Task: estimate the r2SCAN result for a Ge dangling bond (backed by two Si and one Ge) with added OH near the interface of SiO2 on relaxed Si0.25Ge0.75(001) (1.4 Å into the Si0.25Ge0.75 from interface 1) (remark: one site in one model; the site was built around H, so may be tight; a lower structure may be missing; its depth differs with its charge; not checked against measurements).
Answer: binding energy (positive if bound) relative to a free OH radical (charge 0 before and after) 3.61 eV, binding energy (positive if bound) relative to a free OH radical (Fermi level at the VBM of Si0.25Ge0.75) 3.61 eV, binding energy (positive if bound) relative to a free OH radical (Fermi level at mid-gap of Si0.25Ge0.75) 3.61 eV and binding energy (positive if bound) relative to a free OH radical (Fermi level at the CBM of Si0.25Ge0.75) 3.42 eV

Q: What does HSE06 on r²SCAN geometries give for hexagonal wurtzite CdS (P6₃mc) containing 5.5×10²⁰ Al per cm³ on Cd sites, 2.78% of them (periodic array of neutral dopants, at the undoped r2SCAN+rVV10 lattice, no spin-orbit coupling) (remark: not checked against measurements)?
A: The shift of the valence band edge on doping (aligned at the host's cores) is -0.042 eV, the spectral weight kept by the valence band edge is 92 %, the share of the valence band edge on Al is 0.1 %, the shift of the conduction band edge on doping (aligned at the host's cores) is -0.118 eV, the spectral weight kept by the conduction band edge is 99 % and the share of the conduction band edge on Al is 1.2 %.

Task: estimate the r²SCAN on HSE06 geometries result for beryllium on the silicon site complexed with interstitial fluorine in 4H-SiC (4H polytype, charge 0, spin 1/2, on the hexagonal site of Si, about Cs symmetry, nucleus: C with 4 Si at 1.88 to 1.89 Å, 2.87 Å from the atom with the most spin, mean of 2 alike).
Answer: net spin on the atom (in its Voronoi cell) 0.037 electrons

Task: estimate the DD-RSH-CAM result for K on Zn's site in MgZn7Se8 [F-43m] (an ordered alloy, on the 4b site with 4 Se neighbours at a mean 2.47 Å).
Answer: distance from the K atom to its nearest neighbour, Se (charge +1) 2.89 Å, displacement of the K atom from the lattice site (charge +1) 1.80 Å, distance from the K atom to its nearest neighbour, Se (charge 0) 2.86 Å, displacement of the K atom from the lattice site (charge 0) 0.70 Å, distance from the K atom to its nearest neighbour, Se (charge -1) 2.88 Å and displacement of the K atom from the lattice site (charge -1) 0.20 Å

Q: What does r²SCAN ΔSCF give for a Zn atom (with a share of the trapped electrons; neighbours O at 1.92, 1.93 and 1.98 Å; nearest metal Ga at 2.32 Å; 4.32 Å from the defect) at interstitial H (charge -1; as a hydroxyl; nearest metals In at 2.6 Å, Ga at 2.8 Å, In at 2.9 Å, Ga at 3.0 Å and In at 3.1 Å) in amorphous In-Ga-Zn oxide (In:Ga:Zn = 2:3:1) (remark: not checked against measurements; a learned potential made the glass; metals trap two of the electrons, and in HSE06 such forms are almost never as stable as charge +1; includes a lasting rearrangement of the glass; without the cell's charged background, about 0.2 eV higher per unit of positive charge)?
A: The core-level Zn 2p binding-energy shift (relative to its element's mean in the defect-free film) is -0.64 eV.

Q: What does RPBE on r²SCAN geometries give for Sn dissolved in NbN [P-6m2, no. 187] (rich limits set by the pure elements or spontaneous vacancies, ignoring other compounds) (remark: the same calculation in r2SCAN missed its lab check; this route is in doubt)?
A: The equilibrium activation energy of diffusion by N vacancies, from its most stable site (Nb-rich) is 8.41 eV and the equilibrium activation energy of diffusion by N vacancies, from its most stable site (N-rich) is 14.14 eV.

Task: estimate the ωB97M-V/SMD//B3LYP-D4 result for transition state 1 of the In(OH)2(H2O)-AsH2 + OH⁻ reaction in water (In–As scission, cluster model of InAs) (1 further explicit water, etchant at 1 mol/L, hydrolysis; at this point: In-As breaks).
Answer: In-As Wiberg bond order (bond to the leaving group) 0.18, intrinsic atomic orbital charge on the central In 1.50 e and intrinsic atomic orbital charge on the leaving As -0.62 e

Task: estimate the PBEsol on HSE06 geometries result for an O vacancy (charge +2; 2.7 Å into the amorphous Hf0.5Zr0.5O2 from the interface; nearest its centre are O at 1.5 Å, O at 1.7 Å and Zr at 1.8 Å) in a stack of amorphous Hf0.5Zr0.5O2 on amorphous SiO2 (remark: atoms' shifts narrowly missed their lab check; one small model of the interface; includes a wider rearrangement of the stack; atoms move off their sites).
Answer: initial-state O 1s binding-energy shift caused by the defect (one atom 1.5 Å from the defect's centre) 0.49 eV, initial-state O 1s binding-energy shift caused by the defect (one atom 1.7 Å from the defect's centre) 0.51 eV, initial-state Zr 3d binding-energy shift caused by the defect (one atom 1.8 Å from the defect's centre) 0.23 eV, initial-state Hf 4f binding-energy shift caused by the defect (one atom 2.3 Å from the defect's centre) 0.11 eV, initial-state O 1s binding-energy shift caused by the defect (one atom 2.4 Å from the defect's centre, the lower in value of 2 sorts there) 0.50 eV and initial-state O 1s binding-energy shift caused by the defect (one atom 2.4 Å from the defect's centre, the higher in value of 2 sorts there) 0.95 eV

Q: What does RPBE on r²SCAN geometries give for vacancy-mediated migration of gallium in Ti3SiC2 [P6_3/mmc, no. 194] (on Si's site, paired with a vacancy of Si) (remark: the same calculation in r2SCAN missed its lab check; diffusion in real samples may be far faster)?
A: The activation energy of diffusion with equilibrium vacancies (against bulk Si) is 2.83 eV.

Q: What does HSE06 give for interstitial H near the a-Y2O3/a-SiO2 interface (5.6 Å into the amorphous Y2O3 from interface 2, bonded to 1 O + 1 Y at charge +1, bonded to 4 Y at charge -2) (remark: one site in one model; its depth differs with its charge; this method missed its lab check; includes rebonding)?
A: The mass-weighted displacement ΔQ between the charge states (+1/-1) is 9.3 amu^½ Å.

Q: What does r²SCAN on HSE06 geometries give for nitrogen on the oxygen site complexed with interstitial copper in monoclinic HfO2 (charge +1, spin 1/2, on the O site with 3 Hf at a mean 2.08 Å, about C1 symmetry, nucleus: Hf with 6 O at 2.03 to 2.31 Å and 1 N at 2.09 Å, 3.19 Å from the atom with the most spin)?
A: The net spin on the atom (in its Voronoi cell) is 0.006 electrons.

Task: estimate the r²SCAN+rVV10//rev-vdW-DF2 result for I atom adsorbed on Rh(111) at a CH2CHCH2 precoverage of 3.0 nm⁻² (1.01 nm² cell) (remark: the same calculation in rev-vdW-DF2 missed its lab check on clean surfaces; the slab's lower magnetic state isn't used).
Answer: adsorption energy (negative if bound) -3.54 eV and change in adsorption energy from the clean surface (positive if weaker) 0.08 eV

Q: What does r²SCAN on HSE06 geometries give for indium on the tin site in tetragonal rutile SnO2 (charge 0, spin 1/2, about Cs symmetry, nucleus: In with 6 O at 2.09 to 2.29 Å, part of the defect, 2.29 Å from the atom with the most spin)?
A: The quadrupole coupling eQVzz/h of ¹¹⁵In is 139 MHz and the net spin on the atom (in its Voronoi cell) is -0.005 electrons.

Task: estimate the HSE06 result for boron on the silicon site complexed with interstitial copper in α-quartz SiO2 [P3_221, no. 154] (net spin 1 μB at charge +1 and 0 μB at charge 0) (remark: such values missed their lab check).
Answer: relaxation energy (charge +1, from the geometry of charge 0) 1.23 eV, Huang Rhys factor (charge +1, from the geometry of charge 0) 52, effective phonon energy (charge +1, along the +1/0 configuration coordinate) 18 meV, relaxation energy (charge 0, from the geometry of charge +1) 1.29 eV, Huang Rhys factor (charge 0, from the geometry of charge +1) 59 and effective phonon energy (charge 0, along the +1/0 configuration coordinate) 17 meV

Task: estimate the transition-state theory on r²SCAN+rVV10 result for the reaction La-O + NH3 → La-NH2 + H-O of one molecule with one La-O bond in amorphous La2Si2O7 (at one 2.36 Å bond picked for a low transition state, with the attacked La bonded to 7 O, and the leaving O to 3 La at angles of 109° and 110° to the bond) (remark: not checked against measurements; a learned potential made the glass; other bonds change too; the attacked bond doesn't fully break; no tunnelling or back reaction).
Answer: log10 of the prefactor in s⁻¹ (including the zero-point term, 25 °C) 15.1, log10 of the prefactor in s⁻¹ (including the zero-point term, 400 °C) 14.0 and log10 of the prefactor in s⁻¹ (including the zero-point term, 900 °C) 13.7

Q: What does ωB97M-V//ωB97X-D3(BJ) give for the breakup of free Fe(CO)4(N2)⁺ into the N2⁺ fragment ion and its neutral partner Fe(CO)4 (remark: not checked against measurements; the double hybrid and the other functionals disagree; far from the other functionals; a ground state's spin is unsure)?
A: The dissociation energy at 0 K is 9.42 eV.

Q: What does optB86b-vdW on r²SCAN geometries give for cadmium on the tungsten site in W2C [P-31m, no. 162] (rich limits set by the pure elements or spontaneous vacancies, ignoring other compounds) (remark: not checked against measurements)?
A: The solution energy (W-rich, Cd from bulk Cd) is 2.62 eV and the solution energy (C-rich, Cd from bulk Cd) is 2.54 eV.

Q: What does HSE06 ΔSCF give for an N atom (bonded to 1 H at 1.02 Å and 3 Si at 1.87 to 1.94 Å; bonded to the added H; 1.0 Å into the 4H-SiC from the interface at the C face (000-1) of 4H-SiC) at interstitial H (charge +1; at the interface at the C face (000-1) of 4H-SiC) in a stack of nitrided SiO2 on the (0001) and (000-1) faces of 4H-SiC (remark: atoms' shifts narrowly missed their lab check; one small model of the interface)?
A: The core-level N 1s binding-energy shift (relative to the same atom without the defect) is 2.57 eV.

Q: What does transition-state theory on r²SCAN+rVV10 give for one adsorbed cobalt atom at a step with a triangular microfacet (B type) on the (111) surface of gold (remark: this method missed its lab check on barriers)?
A: The rate per path of hopping on the terrace (25 °C) is 3.3e+10 s⁻¹ and the rate per path of hopping on the terrace (100 °C) is 7.2e+10 s⁻¹.

Q: What does r2SCAN give for interstitial helium in TaN [P-62m, no. 189] (most stable site, He next to 4 Ta and 6 N)?
A: The vibrational energy ħω of He in the fixed host (lowest of three modes) is 47 meV, the vibrational energy ħω of He in the fixed host (middle of three modes) is 67 meV and the vibrational energy ħω of He in the fixed host (highest of three modes) is 69 meV.

Q: What does RPBE-D3//r²SCAN+rVV10 give for MoCl5 adsorbed on Si(100)-(2×1), with one F on each dimer atom (coverage 0.85 per nm², reacted: split into MoCl4 (on Si) and Cl (on Si), 1 Mo-Cl bond opened) (remark: not checked against measurements; other products may be lower)?
A: The reactive adsorption energy from the gas (negative if exothermic) is -0.37 eV.

Task: estimate the G0W0@ωB97X-D3(BJ)//ωB97X-D3(BJ) result for gaseous GaMe2(hmds) (name: (bis(trimethylsilyl)amido)dimethylgallium) (remark: not checked against measurements).
Answer: binding energy of occupied level 20 (counted from the highest, with levels of like energy grouped) 24.5 eV, binding energy of occupied level 21 (counted from the highest, with levels of like energy grouped) 25.5 eV and binding energy of occupied level 22 (counted from the highest, with levels of like energy grouped) 25.6 eV

Task: estimate the ωB97M-V//ωB97X-D3(BJ) result for gaseous Mo(CO)5(thf) (name: pentacarbonyl(tetrahydrofuran)molybdenum).
Answer: Mo 4d share of the orbital emptied by vertical ionization 63 %, O 2p share of the orbital emptied by vertical ionization 21 %, C 2p share of the orbital emptied by vertical ionization 12 % and root-mean-square radius of the orbital emptied by vertical ionization 1.9 Å

Q: What does LC-ωPBE-D3(BJ)/SMD//B3LYP-D4 give for the reaction of the OH⁻ ion with Ge(GeH3)(SiH3)2-H (a cluster model of SiGe) in water that breaks the Ge-H bond (3 further explicit waters, etchant at 1 mol/L, direct path with no adduct) (remark: this method missed its lab check)?
A: The Gibbs energy of the reactant complex relative to the separated reactants (25 °C) is 33.1 kJ/mol, the Gibbs energy of the transition state relative to the separated reactants (Ge-O forms, Ge-H breaks and H transfer, 25 °C) is 137.6 kJ/mol and the Gibbs energy of the product complex relative to the separated reactants (25 °C) is 31.6 kJ/mol.

Task: estimate the RPBE-D3//r²SCAN+rVV10 result for ZrCp(NMe2)3 adsorbed on GaN(0001), with NH2 on three in four of the top Ga atoms and NH3 on the rest (coverage 0.95 per nm², intact) (remark: not checked against measurements; the slab has an unscreened polarization field).
Answer: adsorption energy (negative if bound) -0.75 eV

Task: estimate the RPBE result for Re2 cluster on Mo(110) (lowest form found, unreacted with the surface) (remark: the same calculation in r2SCAN+rVV10 missed its lab check).
Answer: binding energy per atom against isolated adatoms (positive if bound) 0.03 eV, energy to detach one atom as an isolated adatom 0.05 eV, energy per atom relative to the bulk metal 1.15 eV and binding energy per atom against free atoms (positive if bound) 5.89 eV

Q: What does PBE0-D3(BJ) on r²SCAN+rVV10 geometries give for the reaction Se-Se + HF → Se-F + H-Se of one molecule with one Se-Se bond in amorphous As2Se3 (at the bond with the lowest transition state found) (remark: barely checked against measurements; a learned potential made the glass; probably about 0.2 eV too low, to judge by coupled cluster on molecules; the attacked bond doesn't fully break; a higher saddle may lie on the way)?
A: The activation barrier (from the molecule's lowest state beside the bond) is 2.13 eV.

Q: What does r2SCAN give for interstitial Ca in amorphous La2Si2O7 (charge +2, mean over cells' lowest sites) (remark: a learned potential made the glass)?
A: The Bader charge of Ca is 1.64 e and the net spin moment is 0.0 μB.

Task: estimate the rev-vdW-DF2 result for O diffusion toward the bulk at the (111) face of Ni in its ferromagnetic state (the most weakly bound atom of an adsorbed layer of 4.2 O atoms/nm² (2 per cell), with the others left on the surface, from its most stable site up to 2.15 Å deep to that 2.15 to 4.3 Å deep) (remark: not checked against measurements; not the effective barrier, as the route passes a lower minimum that would trap the atom).
Answer: energy of the saddle point relative to the starting site (without zero-point energy) 1.33 eV

Task: estimate the rev-vdW-DF2 result for BH3 adsorbed on Ir(211) precovered with 3.7 B per nm² (1.09 nm² cell) (remark: this method missed its lab check on clean surfaces; a bond is so stretched that an adsorbate may be little more than its pieces; an adsorbed state may be short-lived).
Answer: adsorption energy (negative if bound) -3.03 eV

Task: estimate the r2SCAN result for Zn on Os's site in Os [P63/mmc] (remark: not checked against measurements).
Answer: solution energy (against bulk Zn) 1.16 eV

Q: What does rev-vdW-DF2 give for WS2 [P6_3/mmc, no. 194] (2H polytype, in shear on (0001) along [1-100], other stresses relaxed)?
A: The true shear stress (at 1.4% shear strain) is 0.23 GPa, the true shear stress (at 2.4% shear strain) is 0.38 GPa, the true shear stress (at 3% shear strain) is 0.44 GPa, the true shear stress (at 3.5% shear strain) is 0.51 GPa, the true shear stress (at 4.4% shear strain) is 0.57 GPa and the true shear stress (at 5.2% shear strain) is 0.59 GPa.